Calculated properties

O in the core of the Σ5 (001) CSL twist boundary in bcc Mo, interstitial, 1.01 solute atoms per nm² / PBEsol + Landauer transport (remark: the same calculation in r2SCAN missed its lab check on pure metals' clean boundaries; may not be converged) / specific resistance added to the clean boundary's 0.040 fΩ m² / specific resistance 1.11 fΩ m² / mean electron reflection probability 58.5 % / Landauer conductance per area 0.5276 ×10¹⁵ S/m²
C at the Σ7 (21-30)[0001] STGB of Ru (hcp), interstitial, 1.64 solute atoms per nm² / r²SCAN + Landauer transport (remark: this method missed its lab check on pure metals' clean boundaries; may not be converged) / specific resistance added to the clean boundary's 0.068 fΩ m² / specific resistance 0.644 fΩ m² / mean electron reflection probability 48.6 % / Landauer conductance per area 0.7545 ×10¹⁵ S/m²